Relaxed structures from a DFT study of these cases:
- H in place of one Ti atom in the top plane of the Ti(0001) surface; H sits at the side of the vacancy
- H in place of one Ti atom 2.2 Å below the Ti(0001) surface; H sits at the side of the vacancy
- H in place of one Ti atom 4.5 Å below the Ti(0001) surface; H sits at the side of the vacancy

They can include metastable forms, forms that only their symmetry keeps from distorting, and reference structures, such as a clean host or a free molecule. Many lattices were held, and may come from another functional. Learned potentials proposed many of the starting structures, and made any amorphous part.

A slab (1 H and 41 Ti atoms), relaxed in rev-vdW-DF2 with the first 14 atoms held:
42
Lattice="7.7096 0 0 -3.8548 6.6767 0 0 0 25" pbc="T T F"
Ti 6.058 0.318 5.5
Ti 1.101 1.272 5.5
Ti 3.855 2.225 5.5
Ti -1.101 3.179 5.5
Ti 1.652 4.133 5.5
Ti 4.405 5.087 5.5
Ti -0.551 6.041 5.5
Ti 4.406 0.636 7.805
Ti -0.551 1.59 7.805
Ti 2.203 2.543 7.805
Ti 4.956 3.497 7.805
Ti 0 4.451 7.805
Ti 2.753 5.405 7.805
Ti -2.203 6.359 7.805
Ti 1.103 1.276 10.144
Ti 3.87 2.224 10.139
Ti -1.105 3.174 10.13
Ti 1.682 4.138 10.146
Ti -0.566 6.053 10.136
Ti 6.051 0.288 10.156
Ti 4.396 5.102 10.158
Ti 4.415 0.645 12.422
Ti -0.577 1.559 12.408
Ti 2.189 2.547 12.416
Ti 4.948 3.556 12.43
Ti 0.051 4.45 12.378
Ti -2.21 6.326 12.453
Ti 2.757 5.403 12.565
Ti 3.889 2.265 14.723
Ti -1.075 3.195 14.667
Ti -0.55 5.994 14.743
Ti 6.052 0.318 14.823
Ti 1.152 1.226 14.752
Ti 1.642 4.121 14.813
Ti 4.339 5.114 14.945
Ti 4.34 0.66 16.921
Ti -0.41 1.671 16.862
Ti 2.282 2.478 16.932
Ti 5.074 3.394 16.886
Ti -0.031 4.45 16.898
H 4.187 5.092 16.9
Ti -2.104 6.4 17.007

A slab (1 H and 41 Ti atoms), relaxed in rev-vdW-DF2 with the first 14 atoms held:
42
Lattice="7.7096 0 0 -3.8548 6.6767 0 0 0 25" pbc="T T F"
Ti 6.058 0.318 5.5
Ti 1.101 1.272 5.5
Ti 3.855 2.225 5.5
Ti -1.101 3.179 5.5
Ti 1.652 4.133 5.5
Ti 4.405 5.087 5.5
Ti -0.551 6.041 5.5
Ti 4.406 0.636 7.805
Ti -0.551 1.59 7.805
Ti 2.203 2.543 7.805
Ti 4.956 3.497 7.805
Ti 0 4.451 7.805
Ti 2.753 5.405 7.805
Ti -2.203 6.359 7.805
Ti 1.102 1.28 10.139
Ti 3.86 2.215 10.125
Ti -1.099 3.175 10.125
Ti -0.568 6.042 10.131
Ti 6.055 0.291 10.159
Ti 1.681 4.149 10.152
Ti 4.385 5.108 10.159
Ti 4.426 0.65 12.424
Ti -0.576 1.563 12.417
Ti 2.18 2.548 12.417
Ti 4.933 3.541 12.397
Ti 0.04 4.453 12.391
Ti -2.202 6.342 12.441
Ti 2.756 5.415 12.594
Ti 3.841 2.236 14.719
Ti -1.122 3.19 14.66
Ti -0.53 6.032 14.729
Ti 1.074 1.247 14.768
Ti 1.634 4.102 14.82
Ti 6.012 0.313 14.876
Ti 4.403 5.052 14.867
H 0.03 0.042 15.908
Ti -0.514 1.73 16.927
Ti 2.228 2.478 16.945
Ti 5.008 3.396 16.896
Ti -0.094 4.472 16.883
Ti 4.307 0.677 16.966
Ti -2.1 6.404 16.989

A slab (1 H and 41 Ti atoms), relaxed in rev-vdW-DF2 with the first 14 atoms held:
42
Lattice="7.7096 0 0 -3.8548 6.6767 0 0 0 25" pbc="T T F"
Ti 6.058 0.318 5.5
Ti 1.101 1.272 5.5
Ti 3.855 2.225 5.5
Ti -1.101 3.179 5.5
Ti 1.652 4.133 5.5
Ti 4.405 5.087 5.5
Ti -0.551 6.041 5.5
Ti 4.406 0.636 7.805
Ti -0.551 1.59 7.805
Ti 2.203 2.543 7.805
Ti 4.956 3.497 7.805
Ti 0 4.451 7.805
Ti 2.753 5.405 7.805
Ti -2.203 6.359 7.805
Ti 1.108 1.278 10.141
Ti 3.861 2.217 10.131
Ti -1.096 3.176 10.125
Ti -0.569 6.038 10.138
Ti 6.051 0.293 10.155
Ti 1.679 4.14 10.153
Ti 4.388 5.109 10.154
Ti 4.416 0.645 12.417
Ti -0.581 1.566 12.407
Ti 2.197 2.556 12.431
Ti 4.944 3.535 12.395
Ti 0.047 4.437 12.398
Ti -2.207 6.329 12.44
Ti 2.755 5.399 12.571
Ti 1.09 1.264 14.715
Ti 3.872 2.252 14.737
Ti -1.131 3.207 14.677
Ti -0.515 6.03 14.731
Ti 6.068 0.304 14.82
Ti 1.645 4.117 14.858
Ti 4.365 5.065 14.864
Ti 4.368 0.655 16.914
Ti -0.45 1.678 16.885
Ti 5.004 3.413 16.921
Ti -0.089 4.442 16.894
Ti -2.141 6.404 16.945
Ti 2.229 2.387 16.983
H 1.054 1.214 18.067

A slab (1 H and 41 Ti atoms), relaxed in rev-vdW-DF2 with the first 14 atoms held:
42
Lattice="7.7096 0 0 -3.8548 6.6767 0 0 0 25" pbc="T T F"
Ti 6.058 0.318 5.5
Ti 1.101 1.272 5.5
Ti 3.855 2.225 5.5
Ti -1.101 3.179 5.5
Ti 1.652 4.133 5.5
Ti 4.405 5.087 5.5
Ti -0.551 6.041 5.5
Ti 4.406 0.636 7.805
Ti -0.551 1.59 7.805
Ti 2.203 2.543 7.805
Ti 4.956 3.497 7.805
Ti 0 4.451 7.805
Ti 2.753 5.405 7.805
Ti -2.203 6.359 7.805
Ti 5.993 0.357 10.14
Ti 3.852 2.197 10.136
Ti -1.074 3.186 10.087
Ti 1.652 4.125 10.118
Ti 1.104 1.241 10.157
Ti 4.437 5.127 10.174
Ti -0.57 6.068 10.215
Ti 4.993 3.406 12.344
Ti 2.706 5.436 12.333
Ti -0.531 1.621 12.367
Ti 2.242 2.63 12.407
Ti -0.036 4.435 12.37
Ti 4.368 0.556 12.613
Ti -2.152 6.39 12.627
Ti 4.153 4.98 14.581
Ti 6.318 0.547 14.691
Ti 1.163 1.559 14.682
Ti 3.851 2.275 14.685
Ti -1.172 3.536 14.79
Ti 1.412 4.499 14.832
H -0.232 5.317 15.632
Ti -1.946 6.146 16.201
Ti 4.444 0.411 16.473
Ti 2.301 2.732 16.84
Ti -0.404 1.796 16.854
Ti 4.993 3.547 16.867
Ti 2.801 5.534 16.907
Ti -0.006 4.536 17.331

A slab (1 H and 41 Ti atoms), relaxed in rev-vdW-DF2 with the first 14 atoms held:
42
Lattice="7.7096 0 0 -3.8548 6.6767 0 0 0 25" pbc="T T F"
Ti 6.058 0.318 5.5
Ti 1.101 1.272 5.5
Ti 3.855 2.225 5.5
Ti -1.101 3.179 5.5
Ti 1.652 4.133 5.5
Ti 4.405 5.087 5.5
Ti -0.551 6.041 5.5
Ti 4.406 0.636 7.805
Ti -0.551 1.59 7.805
Ti 2.203 2.543 7.805
Ti 4.956 3.497 7.805
Ti 0 4.451 7.805
Ti 2.753 5.405 7.805
Ti -2.203 6.359 7.805
Ti 6.052 0.321 10.137
Ti 3.858 2.229 10.137
Ti -1.102 3.175 10.137
Ti 1.651 4.134 10.121
Ti 1.093 1.251 10.163
Ti 4.427 5.092 10.164
Ti -0.567 6.059 10.164
Ti 4.422 0.607 12.439
Ti -0.536 1.619 12.438
Ti 2.179 2.516 12.404
Ti 4.921 3.497 12.438
Ti -0.014 4.484 12.404
Ti 2.787 5.4 12.404
Ti -2.204 6.359 12.506
H -2.205 6.36 14.427
Ti 1.651 4.134 14.666
Ti 6.105 0.331 14.761
Ti 3.838 2.178 14.761
Ti -1.141 3.216 14.761
Ti 1.058 1.359 14.92
Ti 4.35 5.01 14.921
Ti -0.459 6.035 14.92
Ti 2.282 2.657 16.914
Ti 0.055 4.325 16.912
Ti 2.613 5.419 16.914
Ti 4.48 0.695 16.998
Ti -0.641 1.628 16.999
Ti 4.966 3.405 16.999

A slab (1 H and 41 Ti atoms), relaxed in rev-vdW-DF2 with the first 14 atoms held:
42
Lattice="7.7096 0 0 -3.8548 6.6767 0 0 0 25" pbc="T T F"
Ti 6.058 0.318 5.5
Ti 1.101 1.272 5.5
Ti 3.855 2.225 5.5
Ti -1.101 3.179 5.5
Ti 1.652 4.133 5.5
Ti 4.405 5.087 5.5
Ti -0.551 6.041 5.5
Ti 4.406 0.636 7.805
Ti -0.551 1.59 7.805
Ti 2.203 2.543 7.805
Ti 4.956 3.497 7.805
Ti 0 4.451 7.805
Ti 2.753 5.405 7.805
Ti -2.203 6.359 7.805
Ti 3.84 2.215 10.096
Ti 1.659 4.151 10.119
Ti 4.414 5.064 10.095
Ti -0.569 6.05 10.114
Ti 6.053 0.32 10.157
Ti 1.073 1.22 10.173
Ti -1.134 3.156 10.164
H 0.605 2.934 11.229
Ti 4.361 0.7 12.406
Ti 2.236 2.578 12.41
Ti 4.908 3.471 12.413
Ti 0.072 4.514 12.401
Ti 2.818 5.404 12.402
Ti -2.2 6.274 12.407
Ti 6.057 0.342 14.666
Ti 1.119 1.273 14.655
Ti -1.068 3.216 14.654
Ti 3.884 2.229 14.8
Ti 1.664 4.157 14.771
Ti 4.435 5.11 14.786
Ti -0.531 6.073 14.755
Ti -0.536 1.608 16.761
Ti 4.47 0.617 16.931
Ti 2.192 2.526 16.875
Ti 5.027 3.517 16.892
Ti -0.025 4.453 16.901
Ti 2.752 5.456 16.882
Ti -2.175 6.43 16.911

A slab (1 H and 41 Ti atoms), relaxed in rev-vdW-DF2 with the first 14 atoms held:
42
Lattice="7.7096 0 0 -3.8548 6.6767 0 0 0 25" pbc="T T F"
Ti 6.058 0.318 5.5
Ti 1.101 1.272 5.5
Ti 3.855 2.225 5.5
Ti -1.101 3.179 5.5
Ti 1.652 4.133 5.5
Ti 4.405 5.087 5.5
Ti -0.551 6.041 5.5
Ti 4.406 0.636 7.805
Ti -0.551 1.59 7.805
Ti 2.203 2.543 7.805
Ti 4.956 3.497 7.805
Ti 0 4.451 7.805
Ti 2.753 5.405 7.805
Ti -2.203 6.359 7.805
Ti 3.841 2.213 10.093
Ti 1.656 4.155 10.108
Ti 4.423 5.075 10.105
Ti -0.548 6.046 10.104
Ti 6.072 0.351 10.17
Ti 1.071 1.263 10.169
Ti -1.077 3.161 10.173
Ti 4.345 0.68 12.38
Ti 2.207 2.557 12.382
Ti 4.886 3.462 12.39
Ti 0.057 4.484 12.38
Ti 2.798 5.379 12.397
Ti -2.226 6.257 12.383
H 0.59 2.924 13.573
Ti 5.988 0.238 14.681
Ti 1.067 1.181 14.651
Ti -1.184 3.156 14.661
Ti -0.629 6.032 14.723
Ti 3.844 2.196 14.779
Ti 1.611 4.108 14.763
Ti 4.361 5.054 14.833
Ti -0.59 1.549 16.737
Ti 4.393 0.574 16.9
Ti 2.158 2.48 16.854
Ti 4.969 3.453 16.939
Ti -0.081 4.431 16.861
Ti 2.689 5.4 16.939
Ti -2.229 6.38 16.943
